DFT results

crystal & space group & case & theory & remark & result & experimental value \\
\hline
monoclinic BAl$_{3}$N$_{4}$ & Cm, monoclinic & - & PBE & - & average distance from B to its 4 nearest neighbors 1.697 angstrom & - \\
InGaP2 & P3m1 & - & PBEsol & - & cell parameter a 7.985 angstrom; lattice parameter c 6.554 angstrom; volumetric mass density 4.523 g/cm^3; mean distance to the closest neighbouring atom 2.409 angstrom; average distance from Ga to its 4 nearest neighbors 2.388 angstrom & - \\
Li5TlIn & R3m & (11-20) surface, 4.6 Å film & r²SCAN & doubtful: it includes the strain energy of another functional's geometry & γ$_{surf}$ 0.65 J m-2 & - \\
hexagonal NaMo$_{3}$S$_{3}$ & P6$_{3}$/m, hexagonal & - & PBE & - & enthalpy of formation -0.73 eV atom⁻¹ & - \\
Ta2NbWO6 & Cm & - & PBEsol & - & enthalpy of formation -2.16 eV atom⁻¹ & - \\
monoclinic GeSi$_{9}$ & Cm, monoclinic & - & PBEsol & - & cell parameter a 6.679 angstrom; lattice parameter b 19.29 angstrom; lattice parameter c 3.857 angstrom & - \\
Cu3Al & Pmmn & (100) surface, 8.3 Å film & r2SCAN+D4 & - & DOS near E$_{F}$ (about ±0.2 eV) 0.358 states/eV per atom & - \\
9R-zinc sulfide & R3m, rhombohedral & (11$\bar{2}$0)-oriented surface, 7.5 Å film & HSE06 & - & CBM depth below vacuum 2.80 eV & ZnS (phase not stated): electron affinity 3.9 eV (300 K) \\
ScAlN2 & P-4m2 & - & PBEsol & - & ⟨ε$_{∞}$⟩ 5.927 & - \\
HfNb2Zr2N5 & Cm & - & PBE & - & volumetric mass density 8.894 g/cm^3; mean distance to the closest neighbouring atom 2.223 angstrom; cell parameter a 10.64 angstrom; lattice parameter b 3.186 angstrom; lattice parameter c 7.786 angstrom; β (conventional cell) 119.3 deg & - \\
3R-WS2 & R3m & - & vdW-DF-cx & doubtful: it includes the strain energy of another functional's geometry & enthalpy of formation -1.06 eV atom⁻¹ & WS2 (C7, P63/mmc): formation enthalpy -0.8962 eV/atom (298.15 K) \\
AuSn2 & I4/mmm & (001) surface, 19.4 Å film & LDA & - & theoretical band gap 0.00 eV & bulk AuSn2 (Pbca): band gap 0 eV (a metal, no gap) \\